{"formula": "amorphous InGaZnO₄ quenched at 3 K/ps", "case": "O atom (neighbours Ga at 1.82 Å (which has 4 O), Zn at 1.98 Å (5 O), Zn at 2.03 Å (4 O), In at 2.24 Å (6 O); 2.3 Å from the defect) at an O vacancy (charge +2; the missing O was bonded to 2 Ga and 2 Zn; nearest metals Ga at 2.1 Å, Zn at 2.2 Å, Zn at 2.3 Å, Ga at 2.3 Å and In at 3.4 Å)", "xc": "r2SCAN with a full core hole", "remark": "such values missed their lab check; a learned potential made the glass", "shift of the onset of the O K-edge absorption (relative to the same atom without the defect) [eV]": -0.20, "shift of the centroid of the O K-edge absorption (relative to the same atom without the defect) [eV]": -0.32}